{"formula": "a-SiO2 (4.1 OH/nm²)", "case": "reaction O-[C4H12NSi]* + Ru(EtCp)(dmpd) → O-Ru(EtCp)* + [C4H12NSi]dmpd (Ru(EtCp)(dmpd) = (2,4-dimethylpentadienyl)(ethylcyclopentadienyl)ruthenium) at a full inhibitor layer of bis(dimethylamino)dimethylsilane (bound by SiMe2(NMe2)2 + H* → SiC4H12N* + C2H7N; 2.1 per nm²), less one molecule per cell,, A = 1.45 nm² per cell", "xc": "r2SCAN+rVV10", "remark": "not checked against measurements; from a constrained structure, not a true saddle; one patch of a glass that a learned potential made; the reference layer relaxed to a lower form; the slab has a lower form", "ETS − E(separated reactants) [eV]": 2.86, "surface reaction barrier starting from the adsorbed state [eV]": 3.73}